PBEsol+DMFT gives Ir1 Ru1 Si3 V1 in Pmm2 (remark: doubtful: differences from other cells or methods may come from unequal k-meshes, smearings or other settings) a mass enhancement of the quasiparticles of 1.160.
PBEsol+DMFT predicts that Al11 Cr4 in P-1 (P = 4 GPa) has a mass enhancement of the quasiparticles of 1.479.
PBEsol+DMFT gives Ca1 Co2 Ge2 in I4/mmm (lattice parameters set to CaCo2Sn2 values) (remark: doubtful: a control may not isolate what it is meant to, or may not be quite as described) a mass enhancement of the quasiparticles of 1.613.
PBEsol+DMFT predicts that Fe1 Os1 Se6 Sr1 in P-31m (remark: not the ground state) has a mass enhancement of the quasiparticles of 1.917.